Computed values

r²SCAN gives CuGePSe (Pca21) a shear elastic modulus of 41 GPa and a modulus of elasticity in tension of 105 GPa.

r²SCAN gives a neutral N vacancy in Y3Co4B4N3 (I4/mmm) a net moment change per monovacancy (ΔM_vac) of 0.00 Bohr magnetons.

r2SCAN+U predicts that v_Cr[0] in Mn2FeCr3O8 (manganese iron chromium oxide) (#166) (chromium-rich environment) has a ΔEf of 6.5 eV.

r²SCAN predicts that the Y-Co-Sn compound Y2CoSn6 (#65) has a shear elastic modulus of 44 GPa and a modulus of elasticity in tension of 110 GPa.

When CaTiO3 (perovskite, Pnma) is measured, the formation enthalpy is -397 kcal/mol, or -3.44 eV/atom (298 K). r²SCAN predicts that CaTiO3 (calcium titanium oxide) (#161) has an E_f of -3.4 eV per atom.

RPA, on RPBE's structures predicts that hexagonal YPdAl(10-11) surface has a H adsorption energy (RPA) of -0.70 eV.

r²SCAN gives YRh3C (yttrium rhodium carbide) (#221) a surface energy γ of the lowest-energy face in its most stable termination of 1.77 J/m².

r²SCAN predicts that Ag24OS7F8 (R3) has a volume of 18 Å^3/atom.